First-principles data

[rev-vdW-DF2] hydroxylated monoclinic HfO2(001), with 7.6 bridging OH per nm², band of the bend of OH bonded to two Hf (the 2nd highest in wavenumber of 3 such; one mode per cell) at the reacting site after the step O-H* + SiMe3(NMe2) → O-SiMe3* + HNMe2, 1.1 nm² cell (remark: not checked against measurements; the product may have lower forms): infrared intensity per cell for polarization perpendicular to the surface = 0.0 km/mol
[rev-vdW-DF2] (0001) surface of β-Si₃N₄ bearing 6.0 NH₂ and 6.0 NH per square nanometer, band of the antisymmetric deformation of CH3 bonded to C (2 modes per cell) at the reacting site after the step N-H* + Si(nPr)Cl3 → N-Si(nPr)Cl2* + HCl, computational cell 1.5 nm² in area (remark: not checked against measurements; the product may have lower forms): infrared intensity per cell for polarization perpendicular to the surface = 5.0 km/mol
[rev-vdW-DF2] (2×1) reconstruction of clean Si(001), band of the rock of SiH3 bonded to Ge (2 modes per cell) at the reacting site after the step SiH4(g) → SiH3* + H* (at neighbouring atoms of two dimers in one row (bare Ge and bare Ge)), computational cell 2.4 nm² in area (remark: not checked against measurements; the product may have lower forms): infrared intensity per cell for polarization perpendicular to the surface = 0.8 km/mol
[rev-vdW-DF2] hydroxylated (101) face of α-cristobalite SiO₂ with 4.9 OH nm⁻² present as single silanols, band of the O-H stretch of weakly hydrogen-bonded OH bonded to Si (2 modes per cell) at the reacting site before the step O-H* + HfCp(NMe2)3 → O-Hf(C5H5)(NMe2)2* + HNMe2, computational cell 1.6 nm² in area (remark: not checked against measurements): infrared intensity per cell for polarization perpendicular to the surface = 33 km/mol
[rev-vdW-DF2] pristine Ru(0001), band of the scissor of NH2 bonded to N and Ru (one mode per cell) at the reacting site after the step N2H4 → NHNH2* + H* (N2H4 dissociates at a bond to H), computational cell 1.0 nm² in area (remark: not checked against measurements; the product may have lower forms): infrared intensity per cell for polarization perpendicular to the surface = 17 km/mol
[rev-vdW-DF2] AlN(10-10), with one NH2 on each top Al and one H on each top N, band of the N-H stretch of hydrogen-bonded NH bonded to three Al (one mode per cell) at the reacting site after the step N-H* + HfCl4 → N-HfCl3* + HCl, 0.9 nm² cell (remark: not checked against measurements; the product may have lower forms): infrared intensity per cell for polarization perpendicular to the surface = 35 km/mol
[DFT-PBEsol] hydroxyl-covered α-Al₂O₃(0001) with terminal OH at 5.1/nm² and bridge-bonded OH at 5.1/nm², band of the bend of OH bonded to Al (mixed with the antisymmetric Al-O stretch of OH bonded to three Al; bend of OH bonded to three Al; 7 modes per cell), computational cell 1.4 nm² in area (remark: not checked against measurements; rough, from few k-points): IIR per cell (in-plane, x + y) = 590 km/mol
[r2SCAN+rVV10] bare Cu(111), band of the antisymmetric Hf-Cl stretch of Cl bonded to Hf (2 modes per cell) at the reacting site after the step HfCl4 → HfCl3* + Cl*, 0.9 nm² cell (remark: not checked against measurements; the product may have lower forms): infrared intensity per cell for polarization perpendicular to the surface = 0.3 km/mol
[rev-vdW-DF2] hydrogen-terminated germanium (100)-(2×1) with one hydrogen atom at each end of every dimer, band of the Hf-N stretch of N bonded to two C and Hf (mixed with the rock of CH3 bonded to C; the higher in wavenumber of 2 such; one mode per cell) at the reacting site after the step Ge-H* + Hf(NEtMe)4 → Ge-Hf(NEtMe)3* + HNEtMe, computational cell 1.3 nm² in area (remark: not checked against measurements; the product may have lower forms): infrared intensity per cell for polarization perpendicular to the surface = 7.8 km/mol
[DFT-PBEsol] hydroxylated bixbyite In₂O₃(111) surface with 3.4 bridging OH/nm², band of the O-H stretch of weakly hydrogen-bonded OH bonded to three In (the lower in wavenumber of 2 such; one mode per cell) at the reacting site after the step O-H* + HfCl4 → O-HfCl3* + HCl, computational cell 1.8 nm² in area (remark: not checked against measurements; the product may have lower forms): infrared intensity per cell for polarization perpendicular to the surface = 220 km/mol
[DFT-PBEsol] pristine Mo(110), band of the antisymmetric C-H stretch of CH2 bonded to C and S (mixed with the antisymmetric C-H stretch of CH3 bonded to C; one mode per cell) at the reacting site after the step EtSH → SEt* + H* (EtSH dissociates at a bond to H), computational cell 1.1 nm² in area (remark: not checked against measurements; the product may have lower forms): infrared intensity per cell for polarization perpendicular to the surface = 0.6 km/mol